First-principles data

We ran r2SCAN+rVV10 on few-layer WS2 (5 layers, AbA BcB AbA CaC AbA stacking order) (stacking order: bottom → top, anions: uppercase) (remark: not checked against measurements) and found that its VBM at Γ relative to the vacuum level above is -5.310 eV, its fraction of the VBM state localized on layer 1 from the bottom is 9 %, its fraction of the VBM state localized on layer 2 from the bottom is 38 %, its fraction of the VBM state localized on layer 3 from the bottom is 35 %, its fraction of the VBM state localized on layer 4 from the bottom is 14 % and its fraction of the VBM state localized on layer 5 from the bottom is 3 %.
When a 5-layer stack of WSe2 in AbA BcB CbC BaB AbA stacking (sites lettered from the bottom, anions in capitals) is calculated with HSE06 on r2SCAN+rVV10 geometries (remark: not checked against measurements), the VBM at Γ relative to the vacuum level above is -5.272 eV, the fraction of the VBM state localized on layer 1 from the bottom is 3 %, the fraction of the VBM state localized on layer 2 from the bottom is 16 %, the fraction of the VBM state localized on layer 3 from the bottom is 35 %, the fraction of the VBM state localized on layer 4 from the bottom is 36 % and the fraction of the VBM state localized on layer 5 from the bottom is 10 %.
We ran rev-vdW-DF2 on a trilayer with MoSe2 outer layers, a WSe2 middle layer and an AbA CaC AbA arrangement (atomic planes listed from the bottom, A/B/C for anions, layers strained to share one in-plane unit cell) (remark: not checked against measurements) and found that its valence band edge E_v relative to the vacuum above the top surface is -5.236 eV and its E_CBM − E_vac (top side) is -4.170 eV.
We ran optB86b-vdW on a 5-layer stack of BN in Ab Ca Ac Ba Ab stacking (stacking order: bottom → top, anions: uppercase) (remark: not checked against measurements) and found that its valence band edge E_v relative to the vacuum above the top surface is -6.009 eV and its E_CBM − E_vac (top side) is -1.889 eV.
We ran optB86b-vdW on a 5-layer stack of MoS2 in AbA BaB CbC BaB AbA stacking (stacking order: bottom → top, anions: uppercase) (remark: not checked against measurements) and found that its valence band edge E_v relative to the vacuum above the top surface is -5.527 eV and its E_CBM − E_vac (top side) is -4.547 eV.
When a 4-layer stack of H-MoTe2 in AbA BcB AbA BaB stacking (stacking order: bottom → top, anions: uppercase) is calculated with HSE06 on r2SCAN+rVV10 geometries (remark: not checked against measurements), the VBM at Γ relative to the vacuum level above is -5.126 eV, the fraction of the VBM state localized on layer 1 from the bottom is 11 %, the fraction of the VBM state localized on layer 2 from the bottom is 45 %, the fraction of the VBM state localized on layer 3 from the bottom is 36 %, the fraction of the VBM state localized on layer 4 from the bottom is 8 % and the CBM energy at 0.60 of the distance from Γ to K, referenced to the top-surface vacuum level is -3.782 eV.
When an SnS-type monolayer of GeSe (relaxed from a polar start) is calculated with PBEsol (remark: not checked against measurements), the valence band edge E_v relative to the vacuum above the top surface is -4.313 eV and the E_CBM − E_vac (top side) is -3.446 eV.
We ran LDA on a bilayer of α-In2Se3-type Ga2S3 (fourfold side up) on α-In2Se3-type Ga2S3 (fourfold side down) in AbBcA BcAaB stacking (sites lettered from the bottom, anions in capitals) (remark: not checked against measurements) and found that its valence band edge E_v relative to the vacuum above the top surface is -5.379 eV and its E_CBM − E_vac (top side) is -3.784 eV.